Simulation summary

| formula | space group | system | theory | remark | result |
|---|---|---|---|---|---|
| WSSe | P3̄m1 | - | r2SCAN | - | electron effective mass 0.54 m_e |
| TiFe | Pm3̄m | neutral missing Ti atom (VTi), 32 atoms per supercell | PBE | - | average nearest-neighbor outward relaxation at the defect site 0.039 Å; largest atomic shift in the host crystal 0.097 Å |
| antifluorite diiridium phosphide | - | - | PBE | - | formation enthalpy -0.40 eV/atom |
| InGaN₂ | Cm | (0 1 0)-oriented surface, film 15.1 angstroms in thickness | LDA | - | electron affinity (EA) 5.10 eV |
| B2 MgSc | Pm-3m | neutral Sc-on-Mg antisite, 32-atom cell | r2SCAN+D3(BJ)-ATM | - | N(E) within ~0.4 eV of EF 1.097 states/eV per atom |
| KHgSb | P6̄m2 | In replacing Hg (InHg), 1 out of 8 | r2SCAN | doubtful | N(E) within ~0.4 eV of EF 0.145 states/eV per atom |
| Pb₅SSe₂Te₂ | Cm | As replacing Te (AsTe) (site 1 of 2), 1 out of 6 | PBEsol | - | ΔE_sub 1.23 eV |
| Bi₄AsTe₄I | C2/m | - | SevenNet-0 (machine-learned potential) | - | formation enthalpy -0.23 eV/atom |